First-principles data

formula	method	remark	heat of reaction ΔH at 298 K [kJ/mol]	reaction Gibbs energy Δ<sub>r</sub>G at 100 °C and 1 bar [kJ/mol]	reaction Gibbs energy Δ<sub>r</sub>G at 200 °C and 1 bar [kJ/mol]	reaction Gibbs energy Δ<sub>r</sub>G at 300 °C and 1 bar [kJ/mol]	reaction Gibbs energy Δ<sub>r</sub>G at 400 °C and 1 bar [kJ/mol]
the gas-phase abstraction RhCl3 + SiCl3 → RhCl2 + SiCl4	ωB97M-V//ωB97X-D3(BJ)	this method missed its lab check on transition metals' reaction enthalpies; a ground state's spin is unsure	-277.6	-265.9	-262.7	-259.6	-256.5
gas-phase silylation Si(CH3)3(N(CH3)2) + SiH4 → CH3Si(CH3)2SiH3 + HN(CH3)2	ωB97M-V//ωB97X-D3(BJ)	not checked against measurements	69.8	59.7	56.8	53.8	50.8